Computed values

## Fe3Co2Pt (P-3m1)
EAM (force field) results
softest optical mode frequency at q = 0 (negative if unstable): 120.9 cm^-1

## BaY2S3 (P-3m1)
HISS results
density of states N(E) averaged over approximately EF ± 0.4 eV: 0.317 states/eV per atom

## Cu2FeSnS4 (P-42m), neutral Sn interstitial, 32-atom cell
optPBE-vdW results
density of states N(E) averaged over approximately EF ± 0.4 eV: 0.438 states/eV per atom
spin polarization around the Fermi energy: -5.84 %
total spin moment per cell: 1.824 Bohr magnetons
largest local spin magnetic moment μ_spin: 3.096 Bohr magnetons

## Pd4Au3Al (I4/mmm)
DFT-HSE06 results
remark: doubtful: it includes the strain energy of another functional's geometry
E_f: -0.46 eV per atom

## BaZn2AlGe (I4mm), neutral Zn vacancy, 25-atom cell, from the pure elements
DFT-r2SCAN results
defect formation energy: 1.05 eV

## CeC2, (110)-cut slab, ≈10 Å thick, Ce → Ca substitution at the outermost Ce sites
DFT-HSE06 results
remark: doubtful
work function φ: 2.95 eV

## LaYAgAl (P4mm)
r²SCAN+SOC results
density of states N(E) averaged over approximately EF ± 0.2 eV: 0.674 states/eV per atom
mean Fermi velocity ⟨vF⟩: 3.434 10⁵ m/s

## Ti3WRu2 (P4/mmm), (110) surface, 6.5 Å film
PET-OMAD-S (machine-learned potential) results
specific surface energy: 2.65 J m-2